First-principles data

diffusion of the interstitial H along the coincidence interface of Al-terminated θ-CuAl2(001) with Ta-terminated WC-type TaN(0001), matched at 3:15 surface cells, rotated by 15°, TaN strained by 0.1% and -3.7% / DFT-r2SCAN (remark: this method missed its lab check; an idealized interface) / defect segregation energy with respect to bulk CuAl2 (negative = bound): -0.35 eV
diffusion of the pair of substitutional Cl and a vacancy on Al sites along the Σ5 (310)[001] symmetric tilt grain boundary in θ-CuAl2 / DFT-r2SCAN (remark: not checked against measurements) / defect segregation energy with respect to bulk CuAl2 (negative = bound): -1.60 eV